Calculated properties

## orthorhombic RhSi (#62), (100) surface plane, outer planes as cut: Si/Si/Rh/Rh at depths of 0.0/0.7/1.7/1.8 Å, axes: 5.6 × 3.1 × 6.4 Å
optB88-vdW//rev-vdW-DF2 results
remark: not checked against measurements
WF: 5.06 eV

## Si0.5Ge0.5(100), with OH on each dimer's Si and H on its Ge, on alternate sides of the row, etch step (*Ge)(*GeH)(*Si)Si(OH) + HCl(g) → (*Ge)(*GeH)(*Si)SiCl + H2O(g) (HCl replacing OH), at the Si that starts bonded to O at 1.66, Si at 2.36, Ge at 2.40 and Ge at 2.47 Å, whose 1.66 Å bond breaks, 1.22 nm² cell
transition-state theory on RPBE//r2SCAN+rVV10 results
remark: r2SCAN+rVV10 missed its lab check on barriers; one random arrangement of the alloy
log10 of the rate of passage through the TS in s⁻¹ per free site from the gas-phase reactant at 1 Torr and 25 °C: -14.0
log10 of the rate of passage through the TS in s⁻¹ per free site from the gas-phase reactant at 1 Torr and 250 °C: -7.1
log10 of the rate of passage through the TS in s⁻¹ per free site from the gas-phase reactant at 1 Torr and 600 °C: -3.4
log10 of the forward rate constant (s⁻¹) at 25 °C, starting from the adsorbed reactant: -5.8

## gas-phase dissociation BMe2(NEtMe) → BMe2 + NEtMe
ωB97M-V//ωB97X-D3(BJ) results
remark: not checked against measurements
energy required to break the bond at T = 0 K: 5.29 eV

## dehydrated a-SiO2 (strained, exposed Si sites, 1.4 free OH nm⁻²), O atom (bonded to H and C) of intact adsorbed HCOOH, coverage 0.69 per nm²
r2SCAN ΔSCF on r2SCAN+rVV10 geometries results
remark: not checked against measurements; one small patch, and a learned potential made the glass; the surface is metastable, as it has a lower form; at best metastable, as a reacted form is lower
initial-state part of the O 1s shift (relative to O bonded to H and C in gaseous HCOOH): 2.77 eV

## initially clean a-HfO2 after O → 2 F exchange at 7.5 O sites per nm², reaction O(surface) + 2 HF(g) → 2 F(surface) + H2O(g), 1.20 nm² cell
RPBE//r2SCAN+rVV10 results
remark: not checked against measurements; a rebuilt layer, which a real surface needn't reach; one patch of a glass that a learned potential made; the slab may be too thin
integral reaction energy at this coverage, averaged from zero coverage: -1.42 eV
mean differential reaction energy over the coverage step from 5.0 per nm² to this coverage: -0.98 eV

## cleavage of the PO2–OH bond in gas-phase PO2(OH)
CCSD(T)//ωB97X-D3(BJ) results
remark: not checked against measurements
energy required to break the bond at T = 0 K: 4.53 eV

## gas-phase reaction BiH2(OEt) → BiH2 + OEt
PBE0-D3(BJ) results
d(Bi-O) to the leaving ligand in the reactant: 2.063 angstrom
total Wiberg-Mayer bond index to the leaving ligand: 0.77
relaxed force constant of the breaking bond: 272 N/m
total Bader charge of the departing ligand in the reactant complex: -0.58 e
non-ZPE-corrected dissociation energy to fragments in their unrelaxed geometries: 250 kJ mol⁻¹

## lithium–ruthenium neutral-atom pair in isolation, lowest electronic state found, relative to the separate atoms
scalar-relativistic PBE0 results
remark: not checked against measurements
V(r = 1.4 Å): 3.530 eV
V(r = 1.5 Å): 2.225 eV
V(r = 1.6 Å): 1.268 eV
V(r = 1.8 Å): 0.016 eV
V(r = 2 Å): -0.803 eV